Simulation summary

[HSE06 ΔSCF] monoclinic HfO2(001) on amorphous SiO2, Hf atom (bonded to 6 O at 2.03 to 2.24 Å and 1 Si at 3.08 Å; 2.1 Å from the defect's centre; 1.0 Å into the monoclinic HfO2 from the interface) at an O vacancy (charge 0; 0.6 Å into the amorphous SiO2 from the interface) in a stack (remark: atoms' shifts narrowly missed their lab check; one small model of the interface; the frozen core made Hf's shifts 21% too large in test molecules): core-level Hf 4f binding-energy shift (relative to the same atom without the defect) = -0.04 eV
[r²SCAN ΔSCF on HSE06 geometries] a-HfO2-coated a-Al2O3, Hf atom (bonded to 6 O at 2.07 to 2.26 Å and 1 Al at 3.10 Å; 2.1 Å from the defect's centre; 1.4 Å into the amorphous HfO2 from the interface) at an O vacancy (charge 0; 0.1 Å into the amorphous Al2O3 from the interface) in a stack (remark: atoms' shifts narrowly missed their lab check; one small model of the interface; a lower structure may be missing; the frozen core made Hf's shifts 21% too large in test molecules): core-level Hf 4f binding-energy shift (relative to the same atom without the defect) = -0.44 eV
[PBEsol ΔSCF on r²SCAN geometries] monoclinic hafnia (P21/c), La_Hf-Cu_i associate, charge -2, atom: Hf with 7 O at 2.12 to 2.29 Å and 1 Cu at 2.58 Å, 2.6 Å from the defect (remark: such values missed their lab check, which had only other elements; the frozen core may make Hf's shifts 10 to 20% too large): core-level Hf 4f binding-energy shift (relative to the perfect crystal) = -1.12 eV
[r²SCAN ΔSCF] sapphire (aluminum oxide), C_O-Hf_Al associate, charge +1, atom: Hf with 5 O at 1.97 to 2.20 Å and 1 C at 2.17 Å, part of the defect (remark: such values missed their lab check, which had only other elements; the frozen core may make Hf's shifts 10 to 20% too large): core-level Hf 4f binding-energy shift (relative to Hf on Al's site at charge +1) = -0.90 eV, initial-state part of the Hf 4f shift (relative to Hf on Al's site at charge +1) = -0.64 eV, final-state (screening) part of the Hf 4f shift (relative to Hf on Al's site at charge +1) = -0.26 eV